Calculated properties

## cubic Cr6GaP in Pm-3
SevenNet-l3i5 (machine-learned potential) results
formation enthalpy: -0.29 eV per atom

## rhombohedral Hf3Si4C7 in R3m
SOGGA results
remark: doubtful: it includes the strain energy of another functional's geometry
formation enthalpy: -0.05 eV per atom

## rhombohedral Cs4HgP2 in R-3m
r2SCAN meta-GGA results
formation enthalpy: -0.48 eV per atom

## orthorhombic SrPdFeAl5 in Imm2
DFT (PBEsol) results
formation enthalpy: -0.42 eV per atom

## NbSbO5 in P4/nmm
DFT-LDA results
remark: doubtful: it includes the strain energy of another functional's geometry
formation enthalpy: -2.04 eV per atom

## trigonal PdNi3Au3In3 in P3m1
r2SCAN meta-GGA results
formation enthalpy: -0.15 eV per atom

## rhombohedral AlB4N3P2 in R3m
r2SCAN meta-GGA results
formation enthalpy: -0.62 eV per atom

## tetragonal Sn3Hg3Se5Te in P4mm
PET-OMAD-S (machine-learned potential) results
formation enthalpy: -0.27 eV per atom

## trigonal CsPO2 in P3_121
HSE06 hybrid DFT results
formation enthalpy: -1.89 eV per atom

## monoclinic Y4CuO7 in C2/m
TM results
remark: doubtful: it includes the strain energy of another functional's geometry
formation enthalpy: -3.14 eV per atom

## tetragonal Ti3Au2In in P4/mmm
HSE06 hybrid DFT results
remark: doubtful
formation enthalpy: -0.37 eV per atom

## MoRu5Si4 in P4/mmm
SevenNet-0 (machine-learned potential) results
formation enthalpy: -0.49 eV per atom

## ZnCuHf2O6 in R3
r2SCAN meta-GGA results
formation enthalpy: -2.67 eV per atom

## tetragonal CuPb4S2Te3 in I4mm
PET-OMat-S (machine-learned potential) results
formation enthalpy: -0.26 eV per atom

## triclinic BaCaHgP2 in P1, P1 atomic arrangement with 50% mixed pairs
r2SCAN meta-GGA results
formation enthalpy: -0.93 eV per atom

## hexagonal Ti3Ru3Si2Ge in P-6
r2SCAN meta-GGA results
formation enthalpy: -0.85 eV per atom

## cubic zirconium monosulfide (ZrS) in F-43m
r2SCAN meta-GGA results
formation enthalpy: -1.18 eV per atom

## rhombohedral ordered Mg0.25Hg0.75S in R3m
vdW-DF-cx results
remark: doubtful: it includes the strain energy of another functional's geometry
formation enthalpy: -0.58 eV per atom

## LuAu2 in P6/mmm
HSE06 hybrid DFT results
remark: doubtful: it includes the strain energy of another functional's geometry
formation enthalpy: -0.70 eV per atom

## cubic BaSrCaFeO6 in F-43m
r2SCAN meta-GGA results
formation enthalpy: -2.37 eV per atom

## orthorhombic Nb11W in Immm
PET-MAD-S 1.6 (machine-learned potential) results
formation enthalpy: -0.01 eV per atom

## tetragonal BaCuTe2 in P4/nmm
PET-MAD-S 1.6 (machine-learned potential) results
formation enthalpy: -1.10 eV per atom

## Cs4RbKSb2 in P-62m
HSE06 hybrid DFT results
formation enthalpy: -0.44 eV per atom

## trigonal Ge2SnSSe2 in P-3m1
PET-MAD-S 1.6 (machine-learned potential) results
formation enthalpy: -0.22 eV per atom

## Co5Ni4 in I4/mmm
r2SCAN meta-GGA results
formation enthalpy: -0.02 eV per atom

## trigonal NbSnS3Se in P3m1
r2SCAN meta-GGA results
remark: doubtful: it includes the strain energy of another functional's geometry
formation enthalpy: -0.77 eV per atom

## monoclinic IrCu3 in C2/m
SevenNet-0 (machine-learned potential) results
formation enthalpy: 0.07 eV per atom

## Ti3SSe3Te2 in P3m1
HSE06+D3(BJ) results
remark: doubtful: it includes the strain energy of another functional's geometry
formation enthalpy: -1.16 eV per atom

## hexagonal Ba3Mg3In2Ga in P-62m
PET-OMAD-S (machine-learned potential) results
formation enthalpy: -0.28 eV per atom

## tetragonal HgInGa4Se8 in P-42m
optB86b-vdW results
remark: doubtful: it includes the strain energy of another functional's geometry
formation enthalpy: -0.45 eV per atom

## tetragonal CoPt5 in P4/mmm
DFT-LDA results
remark: doubtful: it includes the strain energy of another functional's geometry
formation enthalpy: -0.02 eV per atom

## orthorhombic ordered CdS0.75Se0.25 in Pmc2_1
MS1 results
remark: doubtful: it includes the strain energy of another functional's geometry
formation enthalpy: -0.63 eV per atom